Computed values

With r2SCAN+rVV10, we obtain for InAlSe₂ (I4/mcm) a density ρ of 4.96 g/cm³, an energy above the convex hull of competing phases of -48 meV per atom, an atomisation energy per atom of 3.78 eV per atom and a DOS(E_F) of 0.05 per eV per atom.

Calculations on Bi₂OF₄ (C2/c) with r2SCAN+rVV10 yield a density ρ of 8.85 g/cm³, an energy above the convex hull of competing phases of -4 meV per atom and an atomisation energy per atom of 4.04 eV per atom.

With DFT-r2SCAN, we obtain for Zr₂₀Pd₃Ge₉ (P6₃/mcm) a density ρ of 7.30 g/cm³, an energy above the convex hull of competing phases of 43 meV per atom, an atomisation energy per atom of 5.79 eV per atom and a DOS(E_F) of 0.62 per eV per atom.

Calculations on DyCu4Al8 (I4/mmm) with DFT-r2SCAN yield a density ρ of 5.42 g/cm³, an energy above the convex hull of competing phases of -7 meV per atom and a DOS(E_F) of 0.25 per eV per atom.

Calculations on Ni₃Zn₂Si (P4/mmm) with DFT-r2SCAN yield a density ρ of 8.16 g/cm³, an energy above the convex hull of competing phases of 32 meV per atom, an atomisation energy per atom of 3.94 eV per atom and a DOS(E_F) of 0.42 per eV per atom.

Calculations on Rb₅YBi₄Te₂Se₈ (R3̄m) with r2SCAN+rVV10 yield a density ρ of 5.68 g/cm³, an energy above the convex hull of competing phases of 44 meV per atom and an atomisation energy per atom of 3.31 eV per atom.

With r2SCAN+rVV10, we obtain for Sr₃Zn₂As₂S₂ (C2/c) a density ρ of 4.52 g/cm³, an energy above the convex hull of competing phases of 140 meV per atom and an atomisation energy per atom of 3.80 eV per atom.

With DFT-r2SCAN, we obtain for Mg₂RhSi (P6₃/mmc) a density ρ of 4.47 g/cm³, an energy above the convex hull of competing phases of -24 meV per atom, an atomisation energy per atom of 3.97 eV per atom and a DOS(E_F) of 0.19 per eV per atom.